Compound  Symmetry  Case  experimental value  Theory  Remark  Result
NTi2Zr(1 0 0) slab  #65  -  -  r²SCAN  on (100), next to Ti and Zr  DFT-r2SCAN energy of side-by-side H2O dissociation products -3.90 eV
MgMo3S4  P-1  -  -  r2SCAN+rVV10  -  incompressibility 98 GPa
BaO2·8H2O  #15  -  -  HSE  -  calculated Eg^dir 5.57 eV
Fe10ScSi2  #71  -  -  r²SCAN  -  incompressibility 149 GPa
covellite CuS  P63/mmc  no spin  CuS (P63/mmc): cohesive energy 668 kJ/mol (heats of formation); CuS (covellite, P63/mmc): density 4.6 g/cm³  r2SCAN+rVV10  -  ρ_calc 4.80 g cm⁻³; cohesive energy per atom 3.89 eV per atom; electronic DOS g(EF) 0.275 per eV per atom
AlCsF6Mg(2 1 1) slab  #74  -  -  r2SCAN+rVV10  -  specific surface energy 0.85 J/m²
F6Mg2Mn(10-12) slab  #162  -  -  r2SCAN+U  -  specific surface energy 0.76 J/m²
ordered InAs0.75P0.25  #25  Cd on the In site (Cd_In)  -  the study of a defect (r2SCAN+rVV10, against HSE06's band edges)  -  ΔHf of the defect at EF = E_VBM + Eg/2 in its most favorable growth limit 0.48 eV; ΔHf of the defect at EF = E_VBM + Eg/2 on its energetically preferred site, in its most favorable growth limit 0.48 eV
GaV3N2  P63/mmc  neutral N vacancy  -  r²SCAN  -  change in net magnetic moment per vacancy 0.00 μB
As7Ni12Y2  #174  -  -  r2SCAN+rVV10  -  ρ_calc 8.29 g cm⁻³; energy relative to competing phases -8 meV atom⁻¹; cohesive energy per atom 4.81 eV per atom; electronic DOS g(EF) 0.51 per eV per atom
N2Ti4Zn  #63  -  -  r²SCAN  -  degree of elongation of the equilibrium particle shape 1.08; flatness of the minimum-surface-energy crystal shape 1.07; surface area fraction of the dominant form on the equilibrium crystal shape 48 %; surface energy weighted by Wulff facet area fractions 2.12 J/m²; energy of formation for a particle 5 nanometres in size -1.068 eV per atom; degree of sphericity of the equilibrium crystal habit 0.91
Cu2ZnIn2S5  C2221  (101) surface  -  r²SCAN  -  specific surface energy 0.53 J/m²
cubic rhenium trioxide  #221  no spin  ReO3 (D0_9, Pm-3m): density 7.38 g/cm³  r²SCAN  -  ρ_calc 7.40 g cm⁻³; cohesive energy per atom 5.78 eV per atom; electronic DOS g(EF) 0.21 per eV per atom
Mo2O9Zn3  #11  -  -  HSE06 with spin-orbit coupling where it matters, at 300 K  -  m*_DOS,e (HSE06) 4.38 m₀
SrCu9Si2  I41/amd  (211) surface  -  r²SCAN  -  specific surface energy 1.41 J/m²
InSTe  #14  -  -  r2SCAN+rVV10  -  atomic volume 27.6 Å³/atom